First-principles data

With HSE06 on r2SCAN geometries, we obtain for an O atom (bonded to 3 In and 1 Zn; 3.28 Å from the defect) at an O vacancy (charge 0; the missing O was bonded to 3 Zn; nearest metals Zn at 1.5 Å, Zn at 1.7 Å, Zn at 1.7 Å, Zn at 2.9 Å and Zn at 3.2 Å) in amorphous In-Zn oxide (In:Zn = 1:2) (remark: such values missed their lab check; a learned potential made the glass) a ¹⁷O quadrupolar coupling constant C_Q of -2.35 MHz.

Calculations on a Zn atom (neighbours O at 1.85, 1.88 and 1.89 Å; nearest metal Zn at 2.88 Å; 2.35 Å from the defect) at an O vacancy (charge +2; the missing O was bonded to 1 In and 2 Zn; nearest metals In at 2.1 Å, Zn at 2.3 Å, Zn at 2.4 Å, Zn at 3.1 Å and Zn at 3.1 Å) in amorphous indium-zinc oxide (1:5 In:Zn) with LAK ΔSCF on r2SCAN geometries (remark: not checked against measurements; a learned potential made the glass; without the cell's charged background, about 0.2 eV higher per unit of positive charge) yield a Zn 2p chemical shift in binding energy, referenced to the average of all Zn sites in the defect-free film of 0.43 eV.